Calculated properties

formula, space group, case, functional, remark, result
CaAuIn, Pnma, "(100) surface, 7.3 Å film", DFT-PBEsol, -, calculated band gap 0.00 eV
rock-salt SnSe, Fm-3m, "niobium-for-tin substitution (Nb_Sn), 25% Nb", LAK, -, calculated gap between filled and empty levels 0.000 eV
Pt2S2SeTe, P2/m, "neutral Pt vacancy (next to 4 S and 2 Se), 24-atom cell, from the pure elements", hybrid DFT (HSE06), doubtful: it includes the strain energy of another functional's geometry, formation energy 4.00 eV
HfZr2Se4, P1, -, PET-MAD-S 1.6 (machine-learned potential), -, formation energy -1.49 eV per atom